Simulation summary

Ga$_{5}$As$_{2}$Sb$_{3}$(100) slab (I$\bar{4}$m2, tetragonal), 8.4-Å-thick slab by r2SCAN+rVV10 => surface energy 0.70 J m⁻²
PtNiFe$_{6}$ (P4/mmm, tetragonal) by DFT (PBEsol) => D(E) averaged from about 0.4 eV below to about 0.4 eV above E$_{F}$ 1.032 states/eV per atom, spin polarization near E$_{F}$ -47.55 %, maximum local spin moment 2.663 μB
Sc$_{6}$SbSe$_{5}$ (C2/m, monoclinic) by DFT (PBEsol) => D(E) averaged from about 0.4 eV below to about 0.4 eV above E$_{F}$ 0.555 states/eV per atom
LaSr$_{2}$Te$_{3}$(10$\bar{1}$0) slab (P$\bar{3}$m1, trigonal), 11.9-Å-thick slab by r2SCAN meta-GGA => surface energy 0.76 J m⁻²
BeAl2SiN4 (I-42m), Hg substituting for Al, 1 in 16 by SevenNet-0 (machine-learned potential) => ΔE$_{sub}$ 6.71 eV
PdPt$_{4}$CrP (P4/mmm, tetragonal), neutral Pd-on-P antisite defect, 28-atom supercell, referenced to the pure elements by SevenNet-0 (machine-learned potential) => formation enthalpy 1.98 eV
tantalum disulphide (R$\bar{3}$m, rhombohedral) by optB88-vdW => D(E) averaged from about 0.4 eV below to about 0.4 eV above E$_{F}$ 0.480 states/eV per atom
gallium mononitride (P4$_{2}$/mnm, tetragonal) by GLLB-SC => calculated max. energy gap near E$_{F}$ 3.279 eV, calculated ε(lowest unoccupied) − ε(highest occupied) 3.279 eV; vs experimental value: GaN (phase not stated): band gap = 3.5 eV (direct, at low temperature)
CdZnSi2As4 (I-4), Hg substituting for Zn, 1 in 8 by r2SCAN0 => calculated max. energy gap near E$_{F}$ 2.636 eV, calculated ε(lowest unoccupied) − ε(highest occupied) 2.636 eV
AlNi$_{3}$Ca$_{2}$Si$_{4}$ (P$\bar{4}$m2, tetragonal), Hg dopant on an Al site, 1 of 4 replaced by r2SCAN meta-GGA => D(E) averaged from about 0.4 eV below to about 0.4 eV above E$_{F}$ 0.388 states/eV per atom
Ga3NPSb (P3m1), (11-20) surface, 3.7 Å film by DFT-LDA => electron affinity χ 3.61 eV
double perovskite MnCoY$_{2}$O$_{6}$(010) slab, 11.1-Å-thick slab by HSE12s (remark: doubtful: this k-mesh is coarse for a metal) => electron affinity χ 4.68 eV
strontium metatantalate (P4/mmm, tetragonal), neutral vacancy on the Ta sublattice, 36 atoms per supercell by DFT (PBEsol) => total spin moment per cell 1 μB, maximum local spin moment 0.267 μB
In$_{2}$TeSe (R$\bar{3}$m, rhombohedral) by DFT (PBEsol) (remark: without LO-TO splitting) => maximum zone-center phonon frequency (no LO-TO splitting) 123 cm^-1
AlPtMo$_{6}$ (P$\bar{4}$m2, tetragonal), neutral Mo-on-Al antisite defect, 32 atoms per supercell by mBEEF => D(E) averaged from about 0.4 eV below to about 0.4 eV above E$_{F}$ 0.742 states/eV per atom
PdFe$_{2}$B$_{2}$ (P4/mbm, tetragonal) by r2SCAN meta-GGA => calculated band-gap energy 0.00 eV
ZrHf$_{5}$Pb$_{2}$O$_{14}$ (Pm, monoclinic) by r2SCAN meta-GGA => avg. distance from Zr to its 6 NNs 2.125 Å, avg. distance from Hf to its 6 NNs 2.088 Å
AlAg$_{7}$(100) slab (I4/mmm, tetragonal), 4.0-Å-thick slab by HSE06 hybrid DFT => D(E) averaged from about 0.2 eV below to about 0.2 eV above E$_{F}$ 0.293 states/eV per atom
AlSc$_{2}$Se (R$\bar{3}$m, rhombohedral) by DFT (PBEsol) => volume 20.5 Å3/atom
Lu$_{2}$C$_{3}$N$_{6}$ (R32, rhombohedral), P dopant on a N site, 1 of 24 replaced by HSE06 hybrid DFT => calculated max. energy gap near E$_{F}$ 4.053 eV, calculated ε(lowest unoccupied) − ε(highest occupied) 4.053 eV
PtLaMg$_{2}$ (Cmcm, orthorhombic) by r2SCAN-L => calculated band-gap energy 0.00 eV
Al$_{6}$Cu$_{2}$NiPt(010) slab (Cm, monoclinic), 8.3-Å-thick slab by r2SCAN meta-GGA => average nearest-neighbor distance ⟨d$_{NN}$⟩ 2.430 Å, film thickness t from the outermost nuclear positions 6.380 Å, shortest interatomic distance 2.329 Å
orthorhombic cadmium diphosphide, Sc dopant on a Cd site, 1 of 16 replaced by HISS => calculated ε(lowest unoccupied) − ε(highest occupied) 1.162 eV, total spin moment per cell 1 μB, maximum local spin moment 0.524 μB
Ba4MgIn (P4/mmm), neutral Mg-on-Ba antisite (13-fold site), 24-atom cell, from the pure elements by PET-OMAD-S (machine-learned potential) => formation enthalpy 0.70 eV